Simulation summary

AM05 gives a substitutional lead impurity at the germanium site in A15 Nb3Ge (1 in every 8 substituted) a density of states N(E) averaged over approximately EF ± 0.4 eV of 1.097 states/eV per atom.

hybrid DFT (HSE06) predicts that Bi2SeO6 (Ccce, #68) has a lattice parameter along the a axis of 5.718 Å, a lattice constant b of 15.22 Å, a c of 5.737 Å, a mass density of 7.885 g/cm^3, an avg. NN distance rNN of 1.941 Å and a minimum interatomic distance of 1.645 Å.